Simulation summary

[r²SCAN+rVV10] PdV2S6 [C2/m]: E_exf = 25.1 meV/Å^2, exfoliation energy per atom = 77 meV/atom, monolayer DOS at E_F = 0.17 per eV per atom, VB–CB overlap (monolayer) = 0.46 eV, monolayer work function = 5.81 eV
[r²SCAN+rVV10] orthorhombic PdInBi [No. 63]: E_exf = 38.7 meV/Å^2, exfoliation energy per atom = 95 meV/atom, monolayer DOS at E_F = 0.42 per eV per atom, monolayer work function = 4.14 eV, monolayer thickness between outermost atomic centers = 6.93 Å
[r²SCAN+U] trigonal Sr3NiNb2O9 (10-11) [No. 164], terminated by half a plane of NiO2 over SrO, from the bulk band edges: conduction band minimum below the vacuum level = 2.6 eV
[r²SCAN+rVV10 with HSE06 band edges] rhombohedral CdAl4Sb4S [No. 160], cadmium vacancy, in the growth environment that most promotes this defect (remark: further charges may be stable): defect formation energy E^f for a mid-gap Fermi level = 1.46 eV
[DFT (r2SCAN)] orthorhombic TaNiB2 (100) [No. 62], terminated by 2 Ni over Ta: vacuum work function = 4.5 eV
[DFT (r2SCAN)] BaPtTaO6 [P312], (11-22) surface, ending in O over 2 O: E_surf = 0.7 J/m²
[DFT (r2SCAN)] beta1-Cu3Al [Fm-3m], dilute Mn solute (remark: it replaces Cu): solution enthalpy at the solid solubility limit = 0.17 eV, volume change of the host lattice = 3.5 Å³ per solute atom, magnetic moment of the solute atom = 3.7 μB
[hybrid DFT (HSE06)] monoclinic La11Y5O24 (001) [No. 5], terminated by LaO2 over La2O, from the bulk band edges: conduction band minimum below the vacuum level = 0.1 eV
[DFT (r2SCAN)] rhombohedral Sc2(SO4)3 [No. 167], neutral oxygen vacancy, 36f (0.03, 0.21, 0.2), under oxygen-rich growth conditions: ΔE_f = 3.1 eV
[DFT (r2SCAN)] cubic ScNi4Sn (110) [No. 216], terminated by ScNi2Sn over 2 Ni: vacuum work function = 4.0 eV
[r²SCAN+rVV10] monoclinic Co2PdTa4Se12 [No. 12], neutral tantalum vacancy, 4i site at (0.25, 0, 0.59), Ta-rich conditions: ΔE_f = 4.7 eV
[hybrid DFT (HSE06)] ZnSe, indium atom occupying a zinc lattice site complexed with a zinc vacancy: binding energy of the complex for E_F at midgap (> 0 is attractive) = 0.85 eV, binding energy of the complex for E_F at the CBM (> 0 is attractive) = 0.85 eV, binding energy of the complex for neutral pair from neutral constituents (> 0 is attractive) = 2.39 eV